Calculated properties

hybrid DFT (HSE06) predicts that a sheet of MnBi2Te4 has an EA of 3.96 eV.
DFT-PBEsol gives a sheet of Sb2AsPO8 (remark: doubtful) an EA of 3.17 eV.